Simulation summary

Formula & Case & Theory & Remark & Nearest-neighbour distance from the molecule's C to surface Hf [Å] & Vertical distance of the precursor's Ru above the undisturbed layer's highest heavy atom [Å] & Adsorbate net charge from Bader analysis [e] \\
\hline
bare amorphous HfO2 & bis(ethylcyclopentadienyl)ruthenium adsorbed on a full inhibitor layer of (dimethylamino)trimethylsilane (bound by SiMe3(NMe2) → SiC3H9* + C2H6N*; 0.8 per nm²), 1.19 nm² cell & r²SCAN+rVV10 & one patch of a glass that a learned potential made & 3.17 & 0.3 & 0.00 \\